1. Y3Ni2Al7 [R-3m]: DFT (r2SCAN) density of states at the Fermi energy 0.45 per eV per atom
2. Tl<sub>2</sub>ReBr<sub>2</sub>F<sub>4</sub> [C2/m, no. 12]: r²SCAN+rVV10 electron effective mass m<sub>e</sub>* at 11° from a 4.0 m_0, electron effective mass at 11° from the normal to the ab plane 11 m_0, electron effective mass along the b axis 14 m_0
3. Sr<sub>2</sub>ZnSbP [P2<sub>1</sub>/m, no. 11]: r²SCAN+rVV10 m*<sub>DOS</sub> (electrons) 1.7 m_0, 300 K effective density of conduction-band states N<sub>C</sub> 5.7e+19 per cm³, energy separation to the next conduction band 0.00 eV, hole eff. mass 0.24 m_0, density of states effective mass of holes 0.38 m_0, valence-band effective DOS at 300 K 5.8e+18 per cm³
4. Cu4MnTe4 [I-42m]: DFT (r2SCAN) electronic density of states N(E<sub>F</sub>) with SO coupling 0.47 per eV per atom